PBE predicts that NaBaInGa2P4 (space group P-42m, tetragonal) (remark: doubtful: the cell and its end members may not have kept one structure) has an excess enthalpy over a mechanical mixture of P-43m NaBaIn3P4 and P-43m NaBaGa3P4 of -12.73 meV atom⁻¹.